Computed values

With GGA-PBEsol, we obtain for Cu replacing Ag (Cu_Ag) (next to 10 Ag and 2 Sn) in Ag₅Sn (space group R32) (on 1 of 20 sublattice sites) a substitution energy of 0.36 eV.